Calculated properties

formula & theory & remark & ε$_∞$ & density [g/cm³] \\
\hline
amorphous InGaZnO4 (cooled at 3 K/ps) & r²SCAN & a learned potential made the glass & 4.03 & 5.88 \\